According to r²SCAN+U, rhombohedral Sc3MoO6 (R-3, rhombohedral) has a volumetric mass density of 4.50 g/cm³ and an energy relative to the most stable decomposition products of 18 meV per atom. According to r²SCAN+D4, monoclinic VTe2 (C2/m) has a volumetric mass density of 6.47 g/cm³, an energy relative to the most stable decomposition products of 94 meV per atom and a N(E_F) of 0.53 per eV per atom. According to r²SCAN, tetragonal LaPt3B (P4mm, tetragonal) has a volumetric mass density of 14.55 g/cm³, an energy relative to the most stable decomposition products of -46 meV per atom, a cohesion energy of 6.41 eV atom⁻¹ and a N(E_F) of 0.11 per eV per atom. According to r²SCAN, LuB2C2 (P4/mbm) has a volumetric mass density of 7.57 g/cm³, an energy relative to the most stable decomposition products of 30 meV per atom, a cohesion energy of 6.87 eV atom⁻¹ and a N(E_F) of 0.15 per eV per atom. At the rev-vdW-DF2 level, tetragonal Na2N (I4/mmm, tetragonal) shows a volumetric mass density of 1.43 g/cm³, an energy relative to the most stable decomposition products of 57 meV per atom and a N(E_F) of 0.49 per eV per atom. At the r²SCAN level, TiNbCd2 (P4mm) shows a volumetric mass density of 8.02 g/cm³, an energy relative to the most stable decomposition products of 33 meV per atom, a cohesion energy of 3.32 eV atom⁻¹ and a N(E_F) of 0.40 per eV per atom. At the r²SCAN level, monoclinic Zr2TiN4 (P2_1/c, monoclinic) shows a volumetric mass density of 5.75 g/cm³ and a cohesion energy of 6.76 eV atom⁻¹. According to r²SCAN, cubic CuBeSi (F-43m, cubic) has a volumetric mass density of 4.29 g/cm³, an energy relative to the most stable decomposition products of 255 meV per atom, a cohesion energy of 3.96 eV atom⁻¹ and a N(E_F) of 0.28 per eV per atom.